First-principles data

monoclinic Zn₃Mo₂O₉ (P2₁/m), As on the O site (site 7 of 7), 1 out of 18; LDA; net spin magnetic moment per cell: 1 μ_B; largest single-site spin moment (m_max): 0.658 μ_B
triclinic CdGa₂Se₂Te₂ (P1), Ge on the Ga site (site 1 of 2), 1 out of 10; LDA (remark: doubtful: the moment doesn't fit the electron count, so bands are partly filled on this k-mesh); net spin magnetic moment per cell: 0.862 μ_B; largest single-site spin moment (m_max): 0.091 μ_B
Fe5Al8 (I-43m), Mn substituting for Al (12-fold site), 1 in 16; GGA-PBEsol (remark: doubtful); net spin magnetic moment per cell: 16.52 μ_B
rhombohedral Te₄O₉ (R3̄), Pb on the Te site (6-fold site), 1 out of 8; LAK; net spin magnetic moment per cell: 2 μ_B; largest single-site spin moment (m_max): 0.194 μ_B
H8CdCuO4Cl4 (P-1), neutral O vacancy (3-fold site), 36-atom cell; GGA-PBEsol; net spin magnetic moment per cell: 2 μ_B; largest single-site spin moment (m_max): 0.583 μ_B
trigonal InGeO₃ (P3̄1m), Al on the Ge site, 1 out of 6; LDA (remark: doubtful: the moment doesn't fit the electron count, so bands are partly filled on this k-mesh); net spin magnetic moment per cell: 0.853 μ_B; largest single-site spin moment (m_max): 0.240 μ_B
triclinic La₃NiInSbS₆ (P1), mid pair; SOGGA (remark: not the ground state); net spin magnetic moment per cell: 4 μ_B; largest single-site spin moment (m_max): 1.110 μ_B
chalcopyrite magnesium silicon arsenide (I4̄2d), Fe on the Mg site, 1 out of 10; r2SCAN+rVV10; net spin magnetic moment per cell: 4 μ_B; largest single-site spin moment (m_max): 3.341 μ_B
rhombohedral SnSb₂Te₄ (R3̄m), Nb on the Sb site, 1 out of 8; PBEsol+SOC (remark: doubtful: the moment doesn't fit the electron count, so bands are partly filled on this k-mesh); net spin magnetic moment per cell: 1.897 μ_B; largest single-site spin moment (m_max): 1.190 μ_B; maximum absolute m_orb over all atomic sites: 0.090 μ_B
Na2BiSbTe4 (P2/m), Si substituting for Sb, 1 in 4; r²SCAN; net spin magnetic moment per cell: 1 μ_B; largest single-site spin moment (m_max): 0.202 μ_B
Al7P5As2 (R3m), neutral Al vacancy (site 5 of 7), 56-atom cell; LDA (remark: doubtful: the moment doesn't fit the electron count, so bands are partly filled on this k-mesh); net spin magnetic moment per cell: 1.196 μ_B; largest single-site spin moment (m_max): 0.548 μ_B
cubic K₄Ta₃NbO₁₂ (Im3̄m), Zr on the Ta site, 1 out of 6; r2SCAN+rVV10 (remark: doubtful); net spin magnetic moment per cell: 0.332 μ_B; largest single-site spin moment (m_max): 0.034 μ_B
orthorhombic copper metasilicate (CuSiO₃) (Pmma), Cl on the O site (2-fold site), 1 out of 18; r2SCAN+D3(BJ) (remark: not the ground state); net spin magnetic moment per cell: 5 μ_B; largest single-site spin moment (m_max): 0.646 μ_B
NbAu2 (P6/mmm), Mn substituting for Nb, 1 in 9; GGA-PBEsol (remark: doubtful); net spin magnetic moment per cell: 3.926 μ_B
monoclinic NaBiHf₂O₆ (C2/m), neutral Na on the Hf site, supercell of 30 atoms; LDA (remark: doubtful); net spin magnetic moment per cell: 0.315 μ_B; largest single-site spin moment (m_max): 0.051 μ_B
orthorhombic Fe₃Pd₁₃ (Amm2), Cu on the Pd site (site 3 of 7), 1 out of 26; HSEsol (remark: doubtful); net spin magnetic moment per cell: 27.95 μ_B